First-principles data

- surface reaction cyclo[CH2CH2CH2CHCHCH](ads) → chd(ads) + H(ads) on Mo(321), chd: 1,3-cyclohexadiene: rev-vdW-DF2 (remark: this method missed its lab check) activation barrier from the adsorbed reactant 0.39 eV
- YNi12B6 in R-3m, structure optimized with r2SCAN: LAK + Boltzmann transport with a constant mean free path (remark: not checked against measurements) transverse orbital magnetoresistance Δρ/ρ (averaged over three axes, with field times mean free path at 100 T nm) 2.4 %, transverse orbital magnetoresistance Δρ/ρ (averaged over three axes, with field times mean free path at 1000 T nm) 52 %, longitudinal orbital magnetoresistance Δρ/ρ (averaged over three axes, with field times mean free path at 100 T nm) 1.1 %, longitudinal orbital magnetoresistance Δρ/ρ (averaged over three axes, with field times mean free path at 1000 T nm) 23 %
- HfZrO4 in P21, yttrium at the hafnium position, ordered alloy: HSE06 hybrid DFT distance from the Y atom to its nearest neighbour, O (charge +1) 2.11 Å, displacement of the Y atom from the lattice site (charge +1) 0.25 Å, distance from the Y atom to its nearest neighbour, O (charge -1) 2.15 Å, displacement of the Y atom from the lattice site (charge -1) 0.05 Å
- 2H-MoS2 in P63/mmc, interstitial Co: HSE06 hybrid DFT (remark: a lower state may be missing; less sure for a partly filled d or f shell; a charge may not be stable; this method missed its lab check) transition level above valence band (0/-1) 1.38 eV, transition level below conduction band (0/-1) 0.07 eV
- bare monoclinic HfO2(001), N atom (bonded to 2 H and C, and to Hf of the surface; donating an H bond to O) of intact adsorbed aniline, coverage 0.95 per nm²: PBEsol ΔSCF on r2SCAN+rVV10 geometries (remark: its lab check passed, but had no case like this; the surface is metastable, as it has a lower form) core-level N 1s binding energy (from the vacuum level of the adsorbate-free surface, calibrated to one measured line) 405.73 eV
- the aqueous reaction CH3C(O)OOH + Si(OH)(CH3)(SiH3)2 → CH3COOH + Si(OH)(CH3)(SiH3)(OSiH3), undissociated molecules at 1 mol/L in pure water, no explicit solvent: PBE0-D3(BJ)/SMD//B3LYP-D4 (remark: checked against only a few measurements) Gibbs energy of reaction at 25 °C -508.0 kJ/mol
- wurtzite Al0.75Sc0.25N with Ga on 16.7% of the cation sites, (0001) film at -3% biaxial strain, one quasi-random Al28Sc12Ga8N48 cell: r2SCAN+rVV10 (remark: not checked against measurements) longitudinal sound speed along c at open circuit 9.44 km/s
- Cu(111) with 1.1×10¹⁴ I/cm² on its terrace, etch step *Cu + *I → CuI(g) (the Cu is an adatom, and takes I from the terrace), lateral cell area of 0.88 nm²: transition-state theory on rev-vdW-DF2//r2SCAN+rVV10 (remark: not checked against measurements; a higher saddle may lie on the way; the products lie above the transition state) log10 of the rate constant of crossing the barrier in s⁻¹ (25 °C) 11.6, log10 of the rate constant of crossing the barrier in s⁻¹ (250 °C) 11.9, log10 of the rate constant of crossing the barrier in s⁻¹ (600 °C) 12.0
- rutile TiO2 with 4 Ta for Ti and 1 Ti vacancy in 16 formula units, lowest arrangement found, stress-free, space group F222, the ideal rutile cell's axes a ≤ b: DFT-LDA (remark: the same calculation in r2SCAN+rVV10 missed its lab check; the rutile cell can't hold a distortion that may lower it; functionals disagree on whether it's polar; undoped rutile TiO2 comes out much too soft) soft-mode frequency along a 44 cm-1, soft-mode frequency along b 44 cm-1, soft-mode frequency along c 71 cm-1, soft-mode share of the ionic permittivity along a 0.46, soft-mode share of the ionic permittivity along b 0.46, soft-mode share of the ionic permittivity along c 0.18
- gaseous ScI, name: scandium monoiodide: r2SCAN-D4//ωB97X-D3(BJ) (remark: not checked against measurements; probably a little low, as the bonds to iodine come out too short) anion vertical detachment energy 1.13 eV
- Pt in Fm-3m, freestanding 0.68 nm (111) film, at 300 K, for charge transport in the [10-1] direction in a slab of 3 atomic planes: PBEsol + non-self-consistent spin-orbit coupling (remark: not checked against measurements) ballistic conductance per width 14.0 G₀/nm, ballistic conductance per cross-sectional area 1.60 ×10¹⁵ S/m², ratio to the bulk's ballistic conductance per area 0.909, ratio to the bulk's conductivity (at the same constant relaxation time) 0.879
- methylated a-SiO2 representing SiOCH, with surface densities of 2.8 nm⁻² for Si-CH3 and 1.4 nm⁻² for OH, reaction [C4H12NSi]* + Ru(chd)(CO)3 → [C4H12NSi]Ru(chd)(CO)2* + CO (Ru(chd)(CO)3 = tricarbonyl(1,3-cyclohexadiene)ruthenium) at a full inhibitor layer of bis(dimethylamino)dimethylsilane (bound by SiMe2(NMe2)2 + H* → SiC4H12N* + C2H7N; 0.7 per nm²), 1.45 nm² supercell, gas pressure 10 Pa: transition-state theory on HSE06-D3(BJ)//r2SCAN+rVV10 (remark: not checked against measurements; an unconfirmed saddle; one patch of a glass that a learned potential made; the slab may have a lower form; with estimated vibrations) log10 of the net rate per site in s⁻¹, ignoring competing reactions (150 °C) -17.3, log10 of the net rate per site in s⁻¹, ignoring competing reactions (250 °C) -14.3, log10 of the net rate per site in s⁻¹, ignoring competing reactions (350 °C) -12.2
- gas-phase dissociative ionization e⁻ + Ni(MeCp)2 → Ni(MeCp)⁺ + MeCp + 2 e⁻: PBE0-D3(BJ)//ωB97X-D3(BJ) (remark: not checked against measurements; a ground state's spin is unsure) thermochemical threshold energy at 0 K 10.03 eV
- gas-phase dissociative electron attachment e⁻ + TiCp(OMe) → Ti(OMe) + Cp⁻: ωB97M-V//ωB97X-D3(BJ) (remark: not checked against measurements; a ground state's spin is unsure) thermochemical threshold energy at 0 K 2.79 eV
- extra lanthanum atom in phosphosilicate glass with a 1:8 P-to-Si ratio, net charge +3, mean of per-cell minimum-energy sites: r2SCAN meta-GGA (remark: this method missed its lab check; the glass is a bond-switching model) distance from La to its nearest atom 2.23 Å
- amorphous MoO3 with 4.1 OH per nm² (a model of molybdenum's native oxide), reaction Hf(NMe2)4 → Hf(NMe2)3* + NMe2* (Hf(NMe2)4 = tetrakis(dimethylamido)hafnium) at a full inhibitor layer of acetic acid (bound by AcOH + OH* → C2H3O2* + H2O; 4.1 per nm²), less one molecule per cell,, 1.46 nm² cell: HSE06-D3(BJ)//r2SCAN+rVV10 (remark: not checked against measurements; a structure isn't fully relaxed; one patch of a glass that a learned potential made; other bonds change too; the reference layer relaxed to a lower form) reaction energy (from the separated reactants to the adsorbed products) -1.97 eV
- 5-atom Ir cluster on CH3-terminated Si(111), with one CH3 per top-layer Si atom, most stable configuration found, no reaction with the surface: GGA-PBEsol (remark: the same calculation in r2SCAN+rVV10 missed its lab check; may include a change of the surface itself; an atom lies within the surface; includes the cost of raising sunken adatoms to the surface; rests on an intact structure that is metastable against reacting with the surface) binding energy per atom against isolated adatoms (positive if bound) -0.14 eV, energy to detach one atom as an isolated adatom 0.82 eV
- 4H-SiC in P63mc, P migration by the interstitial mechanism, path: the lowest for long-range travel within one plane, charge -1: HSE06 hybrid DFT (remark: a rival form or path lies close; not checked against measurements) migration volume (positive if pressure raises the barrier) -3.6 Å³, slope of the migration barrier with tensile biaxial strain in the (001) plane 155 meV/%, slope of the migration barrier with tensile strain under uniaxial stress along [100] (minimum over orientations) -30 meV/%, slope of the migration barrier with tensile strain under uniaxial stress along [100] (maximum over orientations) 149 meV/%
- Ru in P63/mmc, deformation-type intrinsic stacking fault (I2) on (0001), biaxially stretched by 2% in the plane: RPBE on r2SCAN geometries (remark: not checked against measurements) fault energy 642 mJ/m²
- reaction [PbF(H2O)3]⁺(aq) ⇌ [PbF(OH)(H2O)2](aq) + H⁺(aq): DLPNO-CCSD(T)/CBS//B3LYP-D4 plus ωB97M-V/SMD solvation with no outer waters and a literature proton hydration energy (remark: the same calculation in ωB97M-V/SMD missed its lab check; the method's mean absolute error on like measurements is 4.4 log units) pKa at 25 °C 9.2
- single Co adatom on a MoTe2 monolayer: r2SCAN+rVV10 (remark: this method missed its lab check on metal adatoms; the adatom is metastable, as it's lower once it enters or rearranges the surface) adsorption energy from the free atom (negative if bound) -2.013 eV
- HCHO adsorbed on the clean Rh(111) surface, coverage 1.01 × 10¹⁴ cm⁻², molecular state: vdW-DF2 (remark: the same calculation in r2SCAN+rVV10 missed its lab check) adsorption energy (negative if bound) -0.58 eV
- gas-phase dissociative electron attachment e⁻ + SiMe(SH) → SiMe + SH⁻: r2SCAN-D4//ωB97X-D3(BJ) (remark: not checked against measurements) thermochemical threshold energy at 0 K 1.54 eV
- the gas-phase reaction CH3CH2SH + cyclo[OSiH2OSiH2OSiH2] → CH3CH2SSiH2OSiH2OSiH2OH, second reactant: a molecular model of a siloxane ring of three Si; surface modeled: silica: transition-state theory with Eckart tunneling on ωB97M-V//ωB97X-D3(BJ) (remark: not checked against measurements) log10 of the rate constant in cm³ molecule⁻¹ s⁻¹ (100 °C, high-pressure limit) -33.8, log10 of the rate constant in cm³ molecule⁻¹ s⁻¹ (200 °C, high-pressure limit) -29.8, log10 of the rate constant in cm³ molecule⁻¹ s⁻¹ (300 °C, high-pressure limit) -27.2, log10 of the rate constant in cm³ molecule⁻¹ s⁻¹ (400 °C, high-pressure limit) -25.3
- CH3NHCHCH2* → CH3NHCHCH* + H* on Co/Si-terminated CoSi(100): RPBE//rev-vdW-DF2 activation barrier from the adsorbed reactant 0.82 eV, energy of the transition state relative to the gas-phase reactant 0.11 eV
- the gas-phase reaction MoOBr4 → MoOBr3 + Br: ωB97M(2)//PBE0-D3(BJ) (remark: not checked against measurements) reaction enthalpy at 298 K 137.2 kJ/mol
- wurtzite GaN in which Mg replaces 2.08% of the cations and O replaces 2.08% of the anions, zero external stress, random alloy modelled by one Ga47MgN47O SQS: r2SCAN+rVV10 (remark: not checked against measurements) electromechanical coupling kt² 1.8 %
- the reaction CH3* → CH2* + H* on Sc/Si-terminated ScSi(010) (axes c < a < b): rev-vdW-DF2 (remark: not checked against measurements; the program warned about an electronic state) reaction energy (each species adsorbed separately) 0.62 eV
- amorphous Ta2O5 with 4.7×10¹⁴ OH/cm², (cyclopentadienyl)tris(dimethylamido)hafnium adsorbed, lateral cell area: 1.27 nm²: r2SCAN+rVV10 (remark: one patch of a glass that a learned potential made; the slab has a lower form) change in the cell's dipole moment on adsorption (positive if its positive end points outward) 0.10 e Å, zero-point correction to the adsorption energy 0.16 eV, harmonic entropy of adsorption (250 °C, 1 bar) -270 J/(mol K)
- beta-Si3N4, magnesium at the silicon position, charge -2, Cs symmetry, atom: the defect's Mg, with 4 N as neighbours: r2SCAN meta-GGA single-atom (Einstein) wavenumber (stiffest axis, with all other atoms held) 493 cm-1, single-atom (Einstein) wavenumber (middle axis, with all other atoms held) 454 cm-1, single-atom (Einstein) wavenumber (softest axis, with all other atoms held) 422 cm-1
- hexagonal La2O3 in P-3m1, Ti on La's site, in its lowest form at each charge: r2SCAN meta-GGA (remark: the supercell may bias an open shell's anisotropy; not checked against measurements) lowest principal value of the elastic dipole (positive if it expands the crystal) (charge 0) -7.7 eV, middle principal value of the elastic dipole (positive if it expands the crystal) (charge 0) -7.0 eV, highest principal value of the elastic dipole (positive if it expands the crystal) (charge 0) -0.4 eV
- AbA BcB CbC AcA polytype of 4-layer MoSe2, stacking written from the bottom layer up, anion sites capitalized: DFT-LDA (remark: not checked against measurements) spacing between the facing atomic planes of layers 1 and 2 (from the bottom) 3.041 Å, spacing between the facing atomic planes of layers 2 and 3 (from the bottom) 3.050 Å, spacing between the facing atomic planes of layers 3 and 4 (from the bottom) 3.041 Å